Calculations on atomic bromine on Ru(0001) precovered with a monolayer of H at fcc hollow sites (coverage 0.99 per nm²) with RPBE (remark: a bond of the surface opens) yield a shortest bond from adsorbate Br to surface Ru of 2.67 Å. With PBEsol + transition-state theory with r2SCAN vibrations, we obtain for Al3Cu2 (P-3m1) (stoichiometric crystal) (remark: the same calculation in r2SCAN missed its lab check on diffusion in compounds; a lower path may exist) an Ea of Al net-transport diffusivity (not tracer) at 300 °C, ∥ c of 1.18 eV, a log₁₀ of the c-axis Al diffusivity for net mass transport (not the tracer diffusivity) in cm²/s at 100 °C of -17.9, a log₁₀ of the c-axis Al diffusivity for net mass transport (not the tracer diffusivity) in cm²/s at 300 °C of -12.4 and a log₁₀ of the c-axis Al diffusivity for net mass transport (not the tracer diffusivity) in cm²/s at 400 °C of -10.8. With HSE06 on r2SCAN geometries, we obtain for an O atom (bonded to 1 In, 1 Ga and 1 Zn; 3.03 Å from the defect) at interstitial H (charge -1; as H on metal; nearest metals Ga at 1.6 Å, In at 2.6 Å, Zn at 2.7 Å, In at 3.4 Å and Ga at 3.6 Å) in low-density amorphous structure of InGaZnO4 at 4.75 grams per cubic centimetre (remark: such values missed their lab check; a learned potential made the glass; usually not the lowest form at this charge) a ¹⁷O quadrupole coupling constant (C_Q) of 5.21 MHz. Calculations on a surface Hf atom (bonded to 6 O, and to O of the adsorbate; 1.6 Å below the adsorbate-free surface's top heavy atom) beside intact adsorbed O3 on hydroxylated monoclinic HfO2(-111) surface (2.3 terminal OH/nm², 2.3 bridging OH/nm²) (coverage 0.76 per nm²) with PBEsol ΔSCF on r2SCAN+rVV10 geometries (remark: its lab check passed, but had no case like this; less sure for a transition metal in a compound) yield an EB(Hf 4f7/2) − EB(substrate Hf 4f7/2) of 0.35 eV. With binary-encounter-Bethe (BEB) theory on Hartree-Fock orbitals with an ωB97M-V threshold, we obtain for gaseous SiH2(tBu) (name: (tert-butyl)dihydridosilicon) (remark: not checked against measurements) a peak total electron-impact ionisation cross-section of 14.8 Å² and an electron kinetic energy at the ionisation cross-section peak (E_peak) of 70 eV. With PBE0-D3(BJ)//ωB97X-D3(BJ), we obtain for gaseous Co(tBu-dad)⁻ (quintet, anion of: (1,4-di-tert-butyl-1,4-diazabutadiene)cobalt) (remark: the triplet is spin-contaminated, so the true gap may differ much; a ground state's spin is unsure) a spin-state splitting E_triplet − E_quintet (no ZPE) of 0.25 eV. Calculations on the reaction Zn(hfac)* → Zn* + hfac* on Ir(111) (hfac: hexafluoroacetylacetonate) with RPBE//rev-vdW-DF2 yield an activation barrier relative to the adsorbed reactant of 0.74 eV. With r²SCAN, we obtain for Si_Al at the (211) twin boundary in θ-CuAl2 (substituting on the most open Al site, one solute atom per 0.74 nm²) (remark: not checked against measurements) an energy of the segregated solute minus that of the solute on a substitutional site in bulk CuAl2 of 0.12 eV. Calculations on the gas-phase reaction SeH(OiPr) → Se + iPrOH with ωB97M(2)//PBE0-D3(BJ) (remark: not checked against measurements; the products need a change of spin) yield a single-step enthalpy barrier at 298 K of 162.3 kJ mol⁻¹. With DD-r2SCAN, we obtain for the Os interstitial (Os_{i}) in diamond cubic Si (Fd-3m) (net spin 1 μB at charge +1 and 2 μB at charge 0) (remark: such barriers missed their lab check, and real ones can be far lower) a Marcus barrier height for hole trapping at the defect with charge 0 of 0.89 eV. With HSE06 (relaxed in HSE06), we obtain for a-In-Ga-Zn-O (In:Ga:Zn = 1:1:2) containing an O_i defect (at a site where it rests at charge 0 as a peroxide ion, with O bonded to In at 2.17 Å, Zn at 2.25 Å, In at 2.31 Å, and O bonded to Zn at 1.95 Å, In at 2.12 Å) (remark: a learned potential made the glass; not checked against measurements, and a related check on crystals missed; one site in one model) an effective electron correlation energy (U) of -0.34 eV. With rev-vdW-DF2//r2SCAN+rVV10, we obtain for the reaction [C4H9S]* + Ru(tmm)(CO)3 → [C4H9S]Ru(tmm)(CO)2* + CO (Ru(tmm)(CO)3 = tricarbonyl(trimethylenemethane)ruthenium) at a full inhibitor layer of butanethiol (bound by BuSH → C4H9S* + ½ H2; 6.1 per nm²), less one molecule per cell, on clean copper (111) surface (1.48 nm² cell) (remark: not checked against measurements) an energy change of reaction from isolated reactants to adsorbed products of 1.71 eV and a reaction energy to the fully separated products, referenced to the separated reactants of 2.13 eV. With HSE06 on r2SCAN geometries, we obtain for an O atom (of a hydroxyl; neighbours Zn at 2.07 Å (which has 4 O), Zn at 2.11 Å (4 O), In at 2.23 Å (5 O); H at 0.992 Å; 0.99 Å from the defect) at interstitial H (charge -1; as a hydroxyl; nearest metals Zn at 2.1 Å, In at 2.4 Å, Zn at 2.5 Å, Zn at 2.6 Å and Zn at 2.9 Å) in amorphous mixed oxide of indium, gallium and zinc in the atomic proportions 5:1:6 (remark: such values missed their lab check; a learned potential made the glass; the structure isn't a minimum in HSE06; it may ionize in a larger cell; metals trap two of the electrons, and in HSE06 such forms are almost never as stable as charge +1; includes a lasting rearrangement of the glass) a ¹⁷O quadrupole coupling constant (C_Q) of -4.26 MHz and an asymmetry parameter η of the electric field gradient tensor of 0.44. With HSE06 on r2SCAN geometries, we obtain for a Ga atom (neighbours O at 1.87, 1.89, 1.95 and 1.98 Å; H at 1.93 Å; nearest metal In at 3.03 Å; 1.93 Å from the defect) at an O vacancy holding one H (charge -1; as H on metal; the missing O was bonded to 3 In and 1 Ga; nearest metals In at 1.7 Å, Ga at 2.2 Å, In at 2.2 Å, Ga at 2.5 Å and Ga at 3.5 Å) in amorphous In-Ga mixed oxide with a molar In-to-Ga ratio of 2:1 (remark: such values missed their lab check; a learned potential made the glass; metals trap two of the electrons, and in HSE06 such forms are almost never as stable as charge +1) a nuclear quadrupole coupling constant C_Q of ⁷¹Ga of 11.0 MHz and an asymmetry parameter η of the electric field gradient tensor of 0.34. With B2GP-PLYP-D3(BJ)//ωB97X-D3(BJ), we obtain for the gas-phase ion-pair formation e⁻ + BF3(OMe2) → BF3⁻ + Me2O⁺ + e⁻ (remark: not checked against measurements) a thermodynamic threshold (T = 0 K) of 10.99 eV. Calculations on substitutional Zr on the Ge site at the (111) intrinsic stacking fault in Ge (Fd-3m) (charge 0, relative to its site in the bulk) with HSE06 on r2SCAN geometries (VASP) (remark: not checked against measurements; a lower structure may be missing) yield an E_seg (hexagonal stacking, 0.4 Å from the fault midplane) of -0.435 eV, an E_seg (hexagonal stacking, 2.9 Å from the fault midplane) of -0.112 eV and an E_seg (cubic stacking, 3.7 Å from the fault midplane) of -0.455 eV. Calculations on the La vacancy (V_{La}) in hexagonal La2O3 (net spin 1 μB at charge 0 and 0 μB at charge -1, in a metastable form at charge -1) with HISS (remark: the same atoms are lower as another defect) yield an offset ΔQ of the potential energy curve minima for charge states 0 and -1 of 3.68 amu^½ Å and a largest atomic displacement between the 0 and -1 charge states of 0.25 Å. With r²SCAN, we obtain for CuAl(001)-Al (C2/m), flat clean surface (cut with its top layer 0.22 Å above the next (Al) layer, termination variant 1, primitive surface cell, cell with β = 125°) (remark: not checked against measurements; the bare face reconstructs in a wider cell) an electron band-switching probability on reflection of 0.31. With r2SCAN + T-matrix, we obtain for In-site La (La_{In}) in zinc-blende InP (neutral) (remark: not checked against measurements) a resonance frequency for phonon scattering of 1.2 THz. With rev-vdW-DF2, we obtain for the band of the Mo-O stretch of O bonded to Mo and Si (mixed with the Si-O stretch of O bonded to Mo and Si; one mode per cell) at the reacting site after the step O-MoCl4* + H2O → O-MoCl3(OH)* + HCl (earlier: MoCl5 binds at O-H and loses Cl as HCl) on hydroxylated (101) face of α-cristobalite SiO2 with 4.9 OH nm⁻² present as single silanols (1.6 nm² cell) (remark: the product may have lower forms) an average length of the stretching bonds of 1.816 Å. Calculations on H2O* + Cl* -> HCl* + OH* on Rh (111) with r2SCAN+rVV10//rev-vdW-DF2 (remark: not checked against measurements; the slab's lower magnetic state isn't used) yield a surface reaction energy ΔE, each adsorbate in its own cell of 1.56 eV. With RPBE//rev-vdW-DF2, we obtain for the reaction CH2CCH* → CHCCH* + H* on Mo(321) an activation barrier relative to the adsorbed reactant of 0.58 eV. With ωB97M-V//ωB97X-D3(BJ), we obtain for the gas-phase dissociation VMe⁻ → V⁻ + CH3 (remark: not checked against measurements) a dissociation energy (T = 0 K) of 2.43 eV. Calculations on a Si self-interstitial (Si_{i}) in beta-Si3N4 (net spin 1 μB at charge -1 and 0 μB at charge -2) with r²SCAN (remark: such barriers missed their lab check, and real ones can be far lower) yield a classical barrier for electron capture at charge state -1 (configuration-coordinate diagram) of 0.01 eV, a Marcus barrier for electron capture in charge state -1 of 0.01 eV and a Marcus barrier height for hole trapping at the defect with charge -2 of 1.47 eV.